formula  space group  case  experiment  functional  remark  formation energy [eV/atom]
PbSnW6  Pm-3  1 + 1 superlattice  -  SCAN  -  0.64
CsKTlGaPb2  Pmm2  1 + 1 superlattice  -  r²SCAN+D3(BJ)  doubtful: it includes the strain energy of another functional's geometry  -0.18
AgPd2Zn  P4/mmm  -  -  RPA@r²SCAN  -  -0.40
RhV  Cmmm  -  -  r²SCAN  -  -0.44
Ir5Mn  Cmmm  -  -  BEEF-vdW  doubtful: it includes the strain energy of another functional's geometry  -0.09
CeAgGe  P63mc  -  -  PET-OMat-S (machine-learned potential)  -  -0.51
Hf2Rh3RuZr2  Amm2  1 + 1 superlattice  -  r²SCAN+D3(BJ)  -  -0.86
Zr2WSiGe  P2/m  4 + 4 superlattice  -  r²SCAN  -  -0.72
Mo3Ta  Immm  -  -  PBEsol  -  -0.13
Sr3NBi  P63/mmc  -  -  LDA  doubtful: it includes the strain energy of another functional's geometry  -1.04
hexagonal B2Ta  -  -  formation enthalpy -209.3 kJ/mol (hexagonal)  PBEsol  -  -0.71
NbSTa  P2_1/m  2 + 2 superlattice  -  LDA  doubtful: it includes the strain energy of another functional's geometry  -0.79